Computed values

| Formula | Space group | Method | Result |
|---|---|---|---|
| Y2IrH2 | I4/mmm | DFT-PBEsol | total magnetic moment per atom 0.00 Bohr magnetons per atom |
| cubic K₄NbSe₄F | P4̄3m | DFT (r2SCAN) | total magnetic moment per atom 0.00 Bohr magnetons per atom |
| orthorhombic SrAu₂GeSe₄ | I222 | r2SCAN+rVV10 | ρ 6.84 g/cc; cohesive energy per atom 3.76 eV/atom |
| LiZnPS4 | I-4 | hybrid DFT (HSE06) | calculated lowest direct bandgap 4.29 eV |